Calculated properties

1. AsGa2InSb2 [Imm2, No. 44]: HSE06 volume 28.7 Å³ per atom